Calculated properties

SnMnNa2Br6 (No. 146) by MS1 → largest on-site spin moment 4.535 μ_B
K5H4F (No. 71), (100) face, film 5.9 angstroms in thickness by MGGAC (remark: doubtful) → calculated band gap Eg 3.64 eV
GaInSc3N5 (No. 160), germanium dopant on an indium site, sublattice concentration 1/4 by LDA → calculated largest gap near EF 0.549 eV, calculated HOMO-LUMO gap 0.000 eV
AlCoRu (No. 216), neutral vacant cobalt site, 24-site supercell by r²SCAN → density of states within about 0.4 eV of the Fermi energy 0.650 states/eV per atom, spin polarisation near the Fermi level -38.93 %, net μ_spin per cell 20.17 μ_B, largest on-site spin moment 2.092 μ_B
ThCr2Si2-type Ir2GdSi2, (100) face, film 4.0 angstroms in thickness by GGA-PBEsol (remark: not the ground state) → density of states within about 0.2 eV of the Fermi energy 0.785 states/eV per atom, spin polarisation near the Fermi level -8.17 %, largest on-site spin moment 6.942 μ_B
Ni6W7 (No. 166) by HSE → calculated band gap Eg 0.00 eV
V2Mo2S5Se3 (No. 6), antimony dopant on a vanadium site (next to 1 S and 5 Se), sublattice concentration 1/4 by LDA (remark: doubtful: it includes the strain energy of another functional's geometry) → substitution energy 4.90 eV
Ga2Au8Sc (No. 2) by GGA-PBEsol → Debye temperature (elastic) 167.9 K
ilmenite CdSnO3 (R-3), Lu substituting for Sn, 1 in 8 by optB86b-vdW → net μ_spin per cell 0.999 μ_B, largest on-site spin moment 0.079 μ_B
φ-In2Ag (No. 140), sodium dopant on an indium site, sublattice concentration 1/16 by GGA-PBEsol → density of states within about 0.4 eV of the Fermi energy 0.383 states/eV per atom
Zn3MgS2Te2 (No. 6), phosphorus dopant on a sulfur site (next to 1 Mg and 3 Zn), sublattice concentration 1/8 by PET-MAD-S 1.6 (machine-learned potential) → substitution energy 1.65 eV
Cr5Mo4 (No. 139), neutral vacant chromium site (8-fold site), 27-site supercell by r²SCAN → density of states within about 0.4 eV of the Fermi energy 0.714 states/eV per atom